crystal & symmetry & case & functional & remark & result \\
\hline
GaCuCaSr & R3m, No. 160 & - & DFT (r2SCAN) & - & density of states within about 0.2 eV of the Fermi level 0.742 states/eV per atom; mean Fermi velocity 3.914 10⁵ m/s; Drude plasma energy (mean over directions) 3.750 eV; Drude plasma energy (in the basal plane) 3.836 eV; Drude plasma energy (along c) 3.572 eV; resistivity times mean free path, ρλ (mean over directions) 18.23 10⁻¹⁶ Ω m² \\
Mo$_3$Ti & Immm, No. 71 & - & DFT (LDA) & - & density of states within about 0.2 eV of the Fermi level 0.631 states/eV per atom; mean Fermi velocity 5.369 10⁵ m/s \\
Hf2S & P-3m1 & - & hybrid DFT (HSE06) & - & density of states within about 0.2 eV of the Fermi level 0.189 states/eV per atom; mean Fermi velocity 6.937 10⁵ m/s \\
hexagonal SnNi$_3$ & - & - & SOGGA & - & density of states within about 0.2 eV of the Fermi level 0.589 states/eV per atom; energy relative to the Pm-3m structure 0.00 meV/atom \\
Lu$_3$N$_2$ & P$\bar{3}$m1, No. 164 & - & DFT (r2SCAN) & - & density of states within about 0.2 eV of the Fermi level 0.287 states/eV per atom; Drude plasma energy (mean over directions) 3.415 eV; Drude plasma energy (in the basal plane) 4.005 eV; Drude plasma energy (along c) 1.704 eV; resistivity times mean free path, ρλ (mean over directions) 21.77 10⁻¹⁶ Ω m²; resistivity times mean free path, ρλ (in the basal plane) 15.84 10⁻¹⁶ Ω m² \\
Er$_{3}$InO & Pm$\bar{3}$m, #221 & - & hybrid DFT (HSE06) & - & density of states within about 0.2 eV of the Fermi level 0.575 states/eV per atom; spin polarisation near the Fermi level 21.49 %; largest spin moment on one atom 3.037 μB \\
ZrScSi$_2$P$_2$ & P4mm, No. 99 & on the lattice of ScZrSi2As2 & optB86b-vdW & doubtful & density of states within about 0.2 eV of the Fermi level 0.518 states/eV per atom \\
BiIrBa$_2$O$_6$ & P$\bar{1}$, No. 2 & - & DFT (LDA) & - & density of states within about 0.2 eV of the Fermi level 0.542 states/eV per atom; spin polarisation near the Fermi level -43.09 %; largest spin moment on one atom 0.970 μB \\